r2SCAN+rVV10 predicts that TaCl5 on the clean Ti-terminated TiN(111) surface (associative (non-dissociative) adsorption at 1.08 nm⁻²) (remark: the program warned about an electronic state; may include a change of the slab's magnetic state; the slab's magnetism is unchecked; the slab's magnetism is probably much exaggerated; at best metastable, as a reacted form is lower in r2SCAN+rVV10) has a min. d(Ta–Ti), adsorbate Ta to surface Ti of 2.64 Å, a min. d(Cl–Ti), adsorbate Cl to surface Ti of 2.44 Å and a largest Δd(Ta-Cl) on adsorption of 0.249 Å.